Computed values

Formula & Space group & System & Functional & Result \\
\hline
KS2Sc & P-3m1, no. 164 & - & HISS & softest optical mode frequency at q = 0 (negative if unstable) 98.05 cm⁻¹ \\
CrGa2S4 & P-3m1, no. 164 & +1.5% biaxial strain parallel to (0001) & r2SCAN+rVV10 & calculated band-gap energy 0.00 eV \\